According to HSE06 + one-dimensional multiphonon theory, Li on Ga's site next to interstitial F in wurtzite GaN (space group P63mc) (net spin 1 μB at charge -2 and 0 μB at charge -3) (remark: the pair isn't bound at some charges; such values missed their lab check badly, and real capture can be far faster) has an electron trapping cross-section at room temperature, direct multiphonon mechanism, trap charge -2 before capture of 9.3e-19 cm², an electron trapping cross-section at 150 K, direct multiphonon mechanism, trap charge -2 before capture of 1.5e-19 cm², an electron trapping cross-section at 450 K, direct multiphonon mechanism, trap charge -2 before capture of 2e-18 cm², a C_n (300 K, direct multiphonon capture, defect charge q = -2 before capture) of 2.4e-11 cm³/s and an activation energy of the electron capture cross-section near 300 K, charge state -2 of 0.06 eV.